First-principles data

formula  case  method  remark  principal ²⁷Al hyperfine coupling of smallest magnitude [MHz]  intermediate-magnitude principal component of A(²⁷Al) [MHz]  largest-magnitude principal value of the ²⁷Al hyperfine tensor [MHz]
wurtzite AlN  (Hf$_\text{Al}$–S$_\text{N}$) defect complex, charge 0, spin 1, about C3v symmetry, nucleus: Al with 3 N at 1.85 to 1.87 Å and 1 S at 2.19 Å, 3.76 Å from the atom with the most spin, mean of 3 alike  HSE06  the isotropic part lacks core polarization  23.1  23.4  29.1